Calculated properties

Q: What does B2GP-PLYP-D3(BJ)//ωB97X-D3(BJ) give for gaseous MoO2Cl(NH2) (name: amidochlorodioxomolybdenum) (remark: not checked against measurements)?
A: The vertical ionization energy is 10.81 eV, the adiabatic ionisation energy is 10.22 eV and the EA_vert is 0.48 eV.

Q: What does CCSD(T)//ωB97X-D3(BJ) give for gaseous MgBr(OH) (name: bromo(hydroxo)magnesium) (remark: not checked against measurements)?
A: The vertical ionization energy is 10.82 eV, the adiabatic ionisation energy is 10.54 eV, the EA_vert is 0.25 eV, the adiabatic electron affinity (AEA) is 0.71 eV and the anion VDE is 1.60 eV.

Q: What does PBE0-D3(BJ)//ωB97X-D3(BJ) give for gaseous HfOI2 (name: diiodooxohafnium) (remark: not checked against measurements)?
A: The vertical ionization energy is 9.60 eV, the adiabatic ionisation energy is 9.22 eV and the adiabatic electron affinity (AEA) is 2.31 eV.

Q: What does B2GP-PLYP-D3(BJ)//ωB97X-D3(BJ) give for gaseous GeF2(OH)2 (name: difluorodihydroxygermane) (remark: not checked against measurements)?
A: The vertical ionization energy is 13.04 eV, the adiabatic ionisation energy is 12.05 eV, the adiabatic electron affinity (AEA) is 0.67 eV and the anion VDE is 3.04 eV.

Task: estimate the B2GP-PLYP-D3(BJ)//ωB97X-D3(BJ) result for gaseous CrI (name: chromium monoiodide) (remark: not checked against measurements; includes a large, rough spin-orbit shift).
Answer: vertical ionization energy 8.05 eV and adiabatic ionisation energy 8.03 eV

Q: What does CCSD(T)//ωB97X-D3(BJ) give for gaseous NbCl5 (name: niobium pentachloride) (remark: not checked against measurements)?
A: The vertical ionization energy is 11.23 eV, the adiabatic ionisation energy is 10.22 eV, the EA_vert is 2.88 eV, the adiabatic electron affinity (AEA) is 3.22 eV and the anion VDE is 3.38 eV.

Q: What does B2GP-PLYP-D3(BJ)//ωB97X-D3(BJ) give for gaseous HfCpMe2 (name: (cyclopentadienyl)dimethylhafnium) (remark: not checked against measurements)?
A: The vertical ionization energy is 6.18 eV, the adiabatic ionisation energy is 5.92 eV, the EA_vert is 0.31 eV, the adiabatic electron affinity (AEA) is 0.38 eV and the anion VDE is 0.43 eV.

Task: estimate the B2GP-PLYP-D3(BJ)//ωB97X-D3(BJ) result for gaseous FeCpH (name: (cyclopentadienyl)hydridoiron) (remark: not checked against measurements).
Answer: vertical ionization energy 8.18 eV, adiabatic ionisation energy to the rearranged cation 7.56 eV, EA_vert 0.87 eV, adiabatic electron affinity (AEA) 0.89 eV and anion VDE 0.87 eV